| Crystal | Symmetry | Method | Theoretical band gap [eV] |
|---|---|---|---|
| rubidium plutonium tin bromide (RbPuSnBr6) | No. 1 | HSE06 | 3.2 |
| Ca3Y2Sb3O14 | No. 12 | HSE06 | 0.0 |
| sodium actinium oxide (Na4AcO4) | No. 12 | HSE06 | 0.5 |
| lutetium yttrium sulfide (LuY5S6) | No. 12 | HSE06 | 0.0 |